- Sr₈Ni₇H₂₄ (strontium nickel hydride) (P3̄m1, No. 164): r2SCAN meta-GGA metric chroma (C*) 10, perceptual lightness L* 45, colour coordinate a* 3, CIE 1976 colour parameter b* -10, minimum plasma frequency over polarization directions 0.34 eV, ratio of the second-largest to the largest principal plasma energy 0.53